First-principles data

Task: estimate the DFT (PBEsol) result for Cs2Ba2BiSb [P-4m2].
Answer: shear modulus (Hill average) 5.34 GPa, Young's modulus (Hill average) 14.51 GPa, elastic constant C11 23.83 GPa, elastic constant C12 16.30 GPa and elastic constant C13 11.22 GPa

Task: estimate the PBEsol+SOC result for LaPt2Mg2 [P4/mmm] (remark: doubtful: it includes the strain energy of another functional's geometry).
Answer: formation energy -0.8 eV per atom